Calculated properties

wurtzite GaN [P63mc], Fe on Ga's site next to a vacancy of Ga, charge -2, spin 3, about C1 symmetry, nucleus: Ga with 4 N at 1.92 to 1.96 Å, 4.5 Å from the atom with the most spin
functional: r2SCAN on HSE06 geometries
remark: the isotropic part lacks core polarization; in a test radical the isotropic part was over 25% off the all-electron value
isotropic ⁶⁹Ga hyperfine coupling a: -17.1 MHz
axial ⁶⁹Ga hyperfine coupling b (A∥ = a + 2b): -0.15 MHz

InGaZnO4 [P2/m], vacancy of In, Ga and Zn ordered in rows, charge -2, spin 1/2, on the In site with 6 O at a mean 2.19 Å, about Cs symmetry, nucleus: Ga with 5 O at 1.87 to 2.19 Å, 3.7 Å from the atom with the most spin, mean of 2 alike
functional: DD-PBE0 on HSE06 geometries
remark: the isotropic part lacks core polarization
isotropic ⁶⁹Ga hyperfine coupling a: -2.81 MHz
axial ⁶⁹Ga hyperfine coupling b (A∥ = a + 2b): 0.38 MHz

β-Ga2O3, O-site N paired with O-site N, charge +1, spin 1/2, on the O site with 3 Ga at a mean 1.87 Å and the O site with 3 Ga at a mean 1.87 Å, about C2h symmetry, nucleus: Ga with 3 O at 1.82 to 1.87 Å and 1 N at 1.97 Å, 1.97 Å from the atom with the most spin, mean of 4 alike
functional: hybrid DFT (HSE06)
remark: this charge is never the stable one; the isotropic part lacks core polarization
isotropic ⁶⁹Ga hyperfine coupling a: -9.10 MHz
axial ⁶⁹Ga hyperfine coupling b (A∥ = a + 2b): 5.97 MHz

3C-GaP, Ga self-interstitial, charge +2, spin 1/2, about Td symmetry, nucleus: Ga with 4 P at 2.41 Å and 6 Ga at 2.87 Å, part of the defect and with the most spin
functional: PBEsol on HSE06 geometries
remark: the isotropic part lacks core polarization
isotropic ⁶⁹Ga hyperfine coupling a: 3710 MHz
axial ⁶⁹Ga hyperfine coupling b (A∥ = a + 2b): 0.00 MHz